{"formula": "N1 Sc1 Zr1", "sg": "No. 187", "xc": "DFT-r2SCAN", "absorptive part ε2 of the interband dielectric function averaged from 800 to 2500 nm": 34}
{"formula": "YSb2", "sg": "Cmce", "xc": "r2SCAN+rVV10", "absorptive part ε2 of the interband dielectric function averaged from 800 to 2500 nm": 23}
{"formula": "La1 Rh1 Si2", "sg": "No. 63", "xc": "DFT-r2SCAN", "absorptive part ε2 of the interband dielectric function averaged from 800 to 2500 nm": 24}
{"formula": "Bi1 La7 N2 Sb2", "sg": "No. 139", "xc": "r2SCAN+rVV10", "absorptive part ε2 of the interband dielectric function averaged from 800 to 2500 nm": 23}
{"formula": "W2RhIr9", "sg": "P4/mmm", "xc": "DFT-r2SCAN", "absorptive part ε2 of the interband dielectric function averaged from 800 to 2500 nm": 72}
{"formula": "B4 Os1 Tm1", "sg": "No. 55", "xc": "DFT-r2SCAN", "absorptive part ε2 of the interband dielectric function averaged from 800 to 2500 nm": 20}
{"formula": "Ag8 Pd1", "sg": "No. 139", "xc": "DFT-r2SCAN", "absorptive part ε2 of the interband dielectric function averaged from 800 to 2500 nm": 24}
{"formula": "Al1 Sn1 Ti6", "sg": "No. 187", "xc": "DFT-r2SCAN", "absorptive part ε2 of the interband dielectric function averaged from 800 to 2500 nm": 44}
{"formula": "Ag3 Ga1 Sn4 Sr2", "sg": "No. 115", "xc": "DFT-r2SCAN", "absorptive part ε2 of the interband dielectric function averaged from 800 to 2500 nm": 21}
{"formula": "As2 Cu1 Mn1 Sr1", "sg": "No. 119", "xc": "DFT-r2SCAN", "absorptive part ε2 of the interband dielectric function averaged from 800 to 2500 nm": 11}
{"formula": "Bi1 Rh4 Sc3", "sg": "No. 166", "xc": "DFT-r2SCAN", "absorptive part ε2 of the interband dielectric function averaged from 800 to 2500 nm": 34}
{"formula": "B3 Be1 W4", "sg": "No. 25", "xc": "DFT-r2SCAN", "absorptive part ε2 of the interband dielectric function averaged from 800 to 2500 nm": 36}
{"formula": "Ge1 Ni1 Si1 Zr2", "sg": "No. 12", "xc": "DFT-r2SCAN", "absorptive part ε2 of the interband dielectric function averaged from 800 to 2500 nm": 26}
{"formula": "Pd2 Si1 Ti1", "sg": "No. 63", "xc": "DFT-r2SCAN", "absorptive part ε2 of the interband dielectric function averaged from 800 to 2500 nm": 31}
{"formula": "Eu1 Si1", "sg": "No. 63", "xc": "DFT-r2SCAN", "absorptive part ε2 of the interband dielectric function averaged from 800 to 2500 nm": 14}
{"formula": "Ni1 Sc2", "sg": "No. 189", "xc": "DFT-r2SCAN", "absorptive part ε2 of the interband dielectric function averaged from 800 to 2500 nm": 22}
{"formula": "Ru6 Ta1 Y5", "sg": "No. 71", "xc": "DFT-r2SCAN", "absorptive part ε2 of the interband dielectric function averaged from 800 to 2500 nm": 19}
{"formula": "Ag4 Au2 Sn1", "sg": "No. 12", "xc": "DFT-r2SCAN", "absorptive part ε2 of the interband dielectric function averaged from 800 to 2500 nm": 39}
{"formula": "Co1 Ir1 Rh2", "sg": "No. 119", "xc": "DFT-r2SCAN", "absorptive part ε2 of the interband dielectric function averaged from 800 to 2500 nm": 83}
{"formula": "Ca2Pd6P", "sg": "C2/m", "xc": "DFT-r2SCAN", "absorptive part ε2 of the interband dielectric function averaged from 800 to 2500 nm": 32}
{"formula": "Au1 Cu1 Hf2", "sg": "No. 99", "xc": "DFT-r2SCAN", "absorptive part ε2 of the interband dielectric function averaged from 800 to 2500 nm": 14}
{"formula": "Eu1 Ge2 Mo2 N1", "sg": "No. 123", "xc": "DFT-r2SCAN", "absorptive part ε2 of the interband dielectric function averaged from 800 to 2500 nm": 27}
{"formula": "Mg4 Pd1 Pt1 Si2", "sg": "No. 187", "xc": "DFT-r2SCAN", "absorptive part ε2 of the interband dielectric function averaged from 800 to 2500 nm": 9.1}
{"formula": "Cu1 La2 Pd3 Sb4", "sg": "No. 115", "xc": "DFT-r2SCAN", "absorptive part ε2 of the interband dielectric function averaged from 800 to 2500 nm": 28}